First-principles data

The etch step (*GeH)(*Si)2SiH + H2O(g) → (*GeH)(*Si)SiH(OH) + *SiH (H2O breaking the Si-Si back bond) on H/Si0.5Ge0.5(100)-(2×1) at a coverage of one H on each dimer atom (at the Si that starts bonded to H at 1.49, Si at 2.35, Si at 2.36 and Ge at 2.46 Å, whose 2.36 Å bond breaks, 1.22 nm² cell) was studied in HSE06-D3(BJ)//r2SCAN+rVV10 with a ωB97M-V cluster correction (remark: r2SCAN+rVV10 missed its lab check on barriers; one random arrangement of the alloy), where its activation barrier relative to the adsorbed reactants equals 1.63 eV, its transition state energy E_TS referenced to the free reactants equals 1.39 eV, its ΔE‡_rev equals 1.61 eV and its overall energy barrier (largest rise from any state to a later one) equals 1.63 eV.
Within HSE06 on r2SCAN geometries, an O atom (bonded to 2 In and 2 Zn; 3.13 Å from the defect) at an O vacancy (charge 0; the missing O was bonded to 1 In, 1 Ga and 1 Zn; nearest metals Ga at 1.6 Å, Zn at 1.7 Å, In at 2.3 Å, In at 3.0 Å and Zn at 3.1 Å) in non-crystalline In–Ga–Zn oxide with [In]:[Ga]:[Zn] = 4:2:3 (remark: such values missed their lab check; a learned potential made the glass) is found to have an oxygen-17 quadrupolar coupling C_Q of -3.12 MHz.
Within PBE0-D3(BJ), the gas-phase reaction V(NiPr2)4 → VH(NiPr2)3 + iPrN=CMe2 (remark: not checked against measurements) is found to have an enthalpy of reaction at 298 K of 103.0 kJ/mol and an entropy of reaction at 298 K and 1 bar of 244 J/(mol K).
Within LAK on r2SCAN geometries, an In atom (bonded to 5 O; 3.83 Å from the defect) at interstitial H (charge -1; as H on metal; nearest metals In at 1.7 Å, Zn at 2.5 Å, Ga at 2.7 Å, Ga at 2.7 Å and Ga at 3.6 Å) in a-InGaZnO4 (cooling rate 3 K/ps) (remark: such values missed their lab check, which had only other elements; a learned potential made the glass; usually not the lowest form at this charge; includes a lasting rearrangement of the glass) is found to have an indium-115 quadrupolar coupling C_Q of 354 MHz.
Within vdW-DF2, tBuCOOH adsorbed on TiN(111), with a full layer of O in the places of the next N (coverage 1.08 per nm², intact) (remark: not checked against measurements; an idealized termination; at best metastable, as a reacted form is lower in r2SCAN+rVV10; a bond of the surface opens) is found to have an adsorption energy, negative when adsorption is favourable of -1.33 eV.
Within r2SCAN+rVV10, the reaction O-Hf(C5H5)(NMe2)2* + H2O2 → O-Hf(C5H5)(NMe2)(OOH)* + HNMe2 (co-reactant's ligand exchange; following O-H* + HfCp(NMe2)3 → O-Hf(C5H5)(NMe2)2* + HNMe2; the grafted Hf is bonded to one O of the surface) on SiO2(101) surface (α-cristobalite) bearing 4.9 OH/nm² as single silanols (1.63 nm² cell) is found to have a d(Hf-O) of the new bond, product of 1.96 Å and a d(H-O) of the new bond, product of 0.98 Å.
Within r2SCAN ΔSCF on r2SCAN+rVV10 geometries, a surface Al atom (bonded to 6 Ni and 4 Al, and to Zn of the adsorbate; level with the adsorbate-free surface's top heavy atom) beside reacted ZnMe2 (split into CH3Zn (on Al and Ni) and CH3 (on Al and Ni)) on bare, unpassivated (110) NiAl (coverage 1.08 per nm²) (remark: its lab check passed, but had no case like this; other products may be lower) is found to have a binding energy offset of the aluminum 2p3/2 photoemission peak from the substrate's own peak of -0.12 eV, an initial-state contribution to the Al 2p3/2 core-level shift relative to the substrate peak of 0.09 eV and a final-state term of ΔE_B(Al 2p3/2) relative to the substrate peak of -0.21 eV.
The reaction MoO2(acac)2 → MoO(acac)2* + O* (MoO2(acac)2 = bis(acetylacetonato)dioxomolybdenum) at a full inhibitor layer of acetic acid (bound by AcOH → C2H3O* + O* + ½ H2; 3.9 per nm²) on clean Mo(110) (1.54 nm² cell, gas at 10 Pa) was studied in transition-state theory on rev-vdW-DF2//r2SCAN+rVV10 (remark: not checked against measurements; with estimated vibrations), where its Arrhenius E_a of the reaction from the adsorbed state at 250 °C equals 0.55 eV, its log10[k(250 °C)/s⁻¹] for the adsorbed precursor state reacting equals 7.8 and its log10 of the site-normalised forward rate (s⁻¹) at 250 °C, reverse step neglected equals 4.1.